First-principles data

LAK on r²SCAN geometries gives a Ga atom (neighbours O at 1.84, 1.84, 1.89 and 2.08 Å; nearest metal Ga at 2.89 Å; 2.14 Å from the defect) at an O vacancy (charge +1; the missing O was bonded to 1 In, 1 Ga and 1 Zn; nearest metals In at 2.0 Å, Ga at 2.1 Å, Zn at 2.2 Å, Ga at 3.3 Å and Ga at 3.7 Å) in amorphous mixed oxide of indium, gallium and zinc in the atomic proportions 1:4:1 (remark: a learned potential made the glass; this form is never the stable one in HSE06) a net s spin on the atom (in its PAW sphere) of 0.007 electrons, a net p spin on the atom (in its PAW sphere) of 0.011 electrons and a net d spin on the atom (in its PAW sphere) of 0.007 electrons. LAK on r²SCAN geometries predicts that an O atom (neighbours Ga at 1.83 Å (which has 4 O), Zn at 1.94 Å (4 O), In at 2.06 Å (4 O); 2.85 Å from the defect) at an O vacancy (charge +1; the missing O was bonded to 1 In, 1 Ga and 1 Zn; nearest metals In at 1.7 Å, Zn at 1.9 Å, Ga at 2.7 Å, Zn at 2.9 Å and Zn at 3.6 Å) in low-density non-crystalline InGaZnO4 (mass density 4.75 g/cm³) (remark: a learned potential made the glass; this form is never the stable one in HSE06) has a net s spin on the atom (in its PAW sphere) of 0.005 electrons and a net p spin on the atom (in its PAW sphere) of 0.044 electrons. DFT-r2SCAN predicts that an O atom (neighbours Ga at 1.87 Å (which has 4 O), Ga at 1.92 Å (4 O), Ga at 2.07 Å (5 O); 2.29 Å from the defect) at an O vacancy (charge +1; the missing O was bonded to 3 Ga; nearest metals Ga at 1.7 Å, Ga at 2.0 Å, Ga at 2.3 Å, Ga at 3.1 Å and Ga at 3.2 Å) in amorphous Ga2O3 (a-Ga2O3) (remark: a learned potential made the glass; this form is never the stable one in HSE06) has a net s spin on the atom (in its PAW sphere) of 0.008 electrons and a net p spin on the atom (in its PAW sphere) of 0.034 electrons. HSE06 on r²SCAN geometries gives a Zn atom (neighbours O at 1.92, 2.03 and 2.06 Å; H at 1.70 Å; nearest metal Zn at 3.16 Å; 1.7 Å from the defect) at an O vacancy holding one H (charge 0; as H on metal; the missing O was bonded to 4 Zn; nearest metals Zn at 2.0 Å, Zn at 2.0 Å, Zn at 2.0 Å, Zn at 2.2 Å and Zn at 3.2 Å) in amorphous mixed oxide of indium, gallium and zinc in the atomic proportions 1:3:6 (remark: a learned potential made the glass; it may ionize in a larger cell; this form is never the stable one in HSE06) a net s spin on the atom (in its PAW sphere) of 0.006 electrons, a net p spin on the atom (in its PAW sphere) of 0.008 electrons and a net d spin on the atom (in its PAW sphere) of 0.003 electrons. DFT-r2SCAN gives an H atom (neighbours Zn at 1.93 Å (which has 4 O), Ga at 2.16 Å (4 O); nearest O at 2.29 and 2.40 Å) with the most spin in its sphere at interstitial H (charge 0; as H on metal; nearest metals Zn at 1.9 Å, Ga at 2.2 Å, Ga at 2.8 Å, Ga at 2.9 Å and Ga at 3.0 Å) in amorphous gallium zinc oxide with an atomic Ga:Zn ratio of 5:1 (remark: a learned potential made the glass; this form is never the stable one in HSE06) a net s spin on the atom (in its PAW sphere) of 0.305 electrons. DFT-r2SCAN predicts that an In atom (neighbours O at 2.05, 2.14, 2.15, 2.18 and 2.35 Å; nearest metal Zn at 2.98 Å; 7.22 Å from the defect) at an O vacancy holding one H (charge 0; as H on metal; the missing O was bonded to 1 In, 1 Ga and 1 Zn; nearest metals In at 2.0 Å, Zn at 2.1 Å, Ga at 2.5 Å, Ga at 3.2 Å and Zn at 3.5 Å) in amorphous In-Ga-Zn oxide (In:Ga:Zn = 1:2:1) (remark: a learned potential made the glass; this form is never the stable one in HSE06) has a net s spin on the atom (in its PAW sphere) of 0.001 electrons, a net p spin on the atom (in its PAW sphere) of 0.001 electrons and a net d spin on the atom (in its PAW sphere) of 0.000 electrons. HSE06 on r²SCAN geometries gives an In atom (neighbours O at 2.04, 2.12, 2.13, 2.20 and 2.31 Å; nearest metal Zn at 3.18 Å; 4.33 Å from the defect) at interstitial H (charge 0; as H on metal; nearest metals Zn at 1.7 Å, Zn at 2.0 Å, In at 3.1 Å, Ga at 3.1 Å and Zn at 3.3 Å) in amorphous mixed oxide of indium, gallium and zinc in the atomic proportions 2:1:2 (remark: a learned potential made the glass; the structure isn't a minimum in HSE06; this form is never the stable one in HSE06) a net s spin on the atom (in its PAW sphere) of -0.002 electrons, a net p spin on the atom (in its PAW sphere) of 0.000 electrons and a net d spin on the atom (in its PAW sphere) of 0.002 electrons. HSE06 on r²SCAN geometries gives a Zn atom (neighbours O at 1.91, 1.96, 1.99 and 2.03 Å; nearest metal Zn at 2.94 Å; 4.34 Å from the defect) at an O vacancy (charge +1; the missing O was bonded to 1 Ga and 3 Zn; nearest metals Ga at 2.0 Å, Zn at 2.2 Å, Zn at 2.3 Å, Zn at 2.7 Å and Zn at 3.3 Å) in amorphous gallium zinc oxide with an atomic Ga:Zn ratio of 1:2 (remark: a learned potential made the glass; this form is never the stable one in HSE06) a net s spin on the atom (in its PAW sphere) of 0.002 electrons, a net p spin on the atom (in its PAW sphere) of 0.002 electrons and a net d spin on the atom (in its PAW sphere) of 0.002 electrons. HSE06 on r²SCAN geometries predicts that a Ga atom (neighbours O at 1.85, 1.88 and 1.90 Å; nearest metal Ga at 3.14 Å; 1.73 Å from the defect) with the most spin in its sphere at an O vacancy (charge +1; the missing O was bonded to 2 Ga and 1 Zn; nearest metals Ga at 1.7 Å, Ga at 2.2 Å, Ga at 3.1 Å, Zn at 3.3 Å and Zn at 3.4 Å) in amorphous mixed oxide of indium, gallium and zinc in the atomic proportions 1:1:2 (remark: a learned potential made the glass; this form is never the stable one in HSE06) has a net s spin on the atom (in its PAW sphere) of 0.080 electrons, a net p spin on the atom (in its PAW sphere) of 0.076 electrons and a net d spin on the atom (in its PAW sphere) of 0.011 electrons. DFT-r2SCAN predicts that an O atom (neighbours Ga at 1.84 Å (which has 4 O), Ga at 1.99 Å (5 O), In at 2.19 Å (5 O); H at 1.93 Å; 1.93 Å from the defect) at interstitial H (charge 0; as H on metal; nearest metals Ga at 2.1 Å, Ga at 2.2 Å, Ga at 2.9 Å, Ga at 2.9 Å and In at 3.1 Å) in amorphous indium gallium oxide with an atomic In:Ga ratio of 1:5 (remark: a learned potential made the glass; the structure isn't a minimum in HSE06; this form is never the stable one in HSE06) has a net s spin on the atom (in its PAW sphere) of 0.009 electrons and a net p spin on the atom (in its PAW sphere) of 0.173 electrons. DFT-r2SCAN gives an O atom (neighbours Ga at 1.97 Å (which has 5 O), Zn at 1.98 Å (4 O), Zn at 2.10 Å (5 O), In at 2.15 Å (4 O); 3.22 Å from the defect) at an O vacancy holding one H (charge 0; as H on metal; the missing O was bonded to 3 In; nearest metals In at 1.9 Å, In at 2.1 Å, In at 2.5 Å, Zn at 2.6 Å and In at 3.6 Å) in amorphous In-Ga-Zn oxide (In:Ga:Zn = 3:1:1) (remark: a learned potential made the glass; this form is never the stable one in HSE06) a net s spin on the atom (in its PAW sphere) of 0.004 electrons and a net p spin on the atom (in its PAW sphere) of 0.083 electrons. HSE06 on r²SCAN geometries predicts that an O atom (neighbours Ga at 1.90 Å (which has 4 O), Ga at 1.93 Å (3 O), Zn at 2.12 Å (5 O), In at 2.48 Å (6 O); 2.84 Å from the defect) at an O vacancy (charge +1; the missing O was bonded to 1 In and 2 Ga; nearest metals Ga at 1.7 Å, In at 2.1 Å, Ga at 2.6 Å, Ga at 2.6 Å and Ga at 3.4 Å) in amorphous In-Ga-Zn oxide (In:Ga:Zn = 2:3:1) (remark: a learned potential made the glass; this form is never the stable one in HSE06) has a net s spin on the atom (in its PAW sphere) of 0.009 electrons and a net p spin on the atom (in its PAW sphere) of 0.070 electrons. DFT-r2SCAN gives an In atom (neighbours O at 2.10, 2.10, 2.10 and 2.10 Å; nearest metal Ga at 3.26 Å; 3.96 Å from the defect) at an O vacancy holding one H (charge 0; as H on metal; the missing O was bonded to 3 In; nearest metals In at 2.1 Å, In at 2.1 Å, In at 3.1 Å, In at 3.7 Å and Ga at 3.7 Å) in amorphous mixed oxide of indium, gallium and zinc in the atomic proportions 10:1:1 (remark: a learned potential made the glass; it may ionize in a larger cell; this form is never the stable one in HSE06) a net s spin on the atom (in its PAW sphere) of 0.006 electrons, a net p spin on the atom (in its PAW sphere) of 0.001 electrons and a net d spin on the atom (in its PAW sphere) of 0.000 electrons. DFT-r2SCAN predicts that an H atom (neighbours Zn at 1.67 Å (which has 2 O), Zn at 1.77 Å (4 O); nearest O at 2.30 and 2.66 Å) at an O vacancy holding two H (charge +1; as two H on metals; the missing O was bonded to 4 Zn; nearest metals Zn at 1.7 Å, Zn at 2.0 Å, Zn at 2.5 Å, Zn at 3.2 Å and Zn at 3.5 Å) in amorphous indium zinc oxide with an atomic In:Zn ratio of 1:3 (remark: a learned potential made the glass; the structure isn't a minimum in HSE06; this form is never the stable one in HSE06) has a net s spin on the atom (in its PAW sphere) of 0.096 electrons. DFT-r2SCAN gives an O atom (neighbours Ga at 1.86 Å (which has 3 O), In at 2.20 Å (6 O), In at 2.21 Å (6 O), In at 2.40 Å (6 O); 3.1 Å from the defect) at an O vacancy (charge +1; the missing O was bonded to 1 In and 2 Ga; nearest metals Ga at 1.7 Å, In at 1.9 Å, Ga at 2.6 Å, Ga at 3.3 Å and In at 3.4 Å) in amorphous indium gallium oxide with an atomic In:Ga ratio of 1:1 (remark: a learned potential made the glass; this form is never the stable one in HSE06) a net s spin on the atom (in its PAW sphere) of 0.003 electrons and a net p spin on the atom (in its PAW sphere) of 0.035 electrons. LAK on r²SCAN geometries predicts that a Ga atom (neighbours O at 1.85, 1.86 and 1.92 Å; nearest metal Ga at 3.02 Å; 1.77 Å from the defect) with the most spin in its sphere at an O vacancy (charge +1; the missing O was bonded to 2 Ga and 2 Zn; nearest metals Ga at 1.8 Å, Zn at 2.1 Å, Ga at 2.4 Å, Zn at 2.5 Å and Ga at 3.4 Å) in amorphous gallium zinc oxide with an atomic Ga:Zn ratio of 2:1 (remark: a learned potential made the glass; this form is never the stable one in HSE06) has a net s spin on the atom (in its PAW sphere) of 0.160 electrons, a net p spin on the atom (in its PAW sphere) of 0.126 electrons and a net d spin on the atom (in its PAW sphere) of -0.002 electrons.